Simulation summary

Formula & Symmetry & System & Theory & Rigid decohesion energy at an opening of 0.25 Å [J/m^2] & Rigid decohesion energy at an opening of 0.45 Å [J/m^2] & Rigid decohesion energy at an opening of 0.65 Å [J/m^2] & Rigid decohesion energy at an opening of 0.9 Å [J/m^2] & Rigid decohesion energy at an opening of 1.4 Å [J/m^2] & Rigid decohesion energy at an opening of 2.2 Å [J/m^2] \\
\hline
iridium & Fm-3m & (111) cleavage through a layer of substitutional Ti on Ir sites, Ti areal density 3.91 nm⁻², i.e. 1 per 4 in-plane primitive cells, uncharged cell, interlayer spacing 2.22 Å at the cut & r2SCAN meta-GGA & 0.552 & 1.371 & 2.215 & 3.129 & 4.351 & 5.143 \\